Simulation summary

Compound  Space group  Case  Functional  Result  experiment
SC16 AsGa (001)  -  10.6 Å film  DFT (PBE)  EA 4.23 eV  AsGa (cubic, F-43m): electron affinity = 4.07 eV
MoZrS4  P-6m2  Se substituting for S (next to 3 Mo), 1 in 16  PBE+D3(BJ)  energy of substitution 0.28 eV  -
AlCrS4Zn  Imma, orthorhombic  -  DFT (PBE)  volume 18.2 Å3/atom  -
YCoGa5  P4/mmm  neutral Co vacancy, 28-atom cell, from the pure elements  PET-OMat-S (machine-learned potential)  defect formation enthalpy ΔH_f 1.61 eV  -
C54 Ge2Ti  -  -  DFT (PBE)  electronic DOS in a window of about ±0.2 eV centered on the Fermi energy 0.357 states/eV per atom  -
Al3Ga2InN6 (010)  Cm, monoclinic  9.6 Å film  DFT (PBEsol)  VBM depth below vacuum 6.09 eV  -
Zn3SO2  Cmc21  (110) surface, 5.2 Å film  DFT (PBE)  γ_surf 0.52 J/m²  -
CuAu3  Pm-3m  (111) surface, 6.9 Å film  DFT (PBE)  electron work function 5.23 eV  -
Al3Ti  -  slab model of the (100) surface, about 10 Å thick, with Ga for the outermost Al  DFT (PBE)  electron work function 4.32 eV  -
Ge2PbSi  R3m, rhombohedral  -  PET-MAD-S 1.6 (machine-learned potential)  volume 26.4 Å3/atom  -
BaCl2 (10-10)  P-62m, hexagonal  6.9 Å film  HSE06@PBE  calculated band gap E_g 6.67 eV  -
C5Hf3Nb3  Cm, monoclinic  -  SCAN  electronic DOS in a window of about ±0.4 eV centered on the Fermi energy 0.281 states/eV per atom  -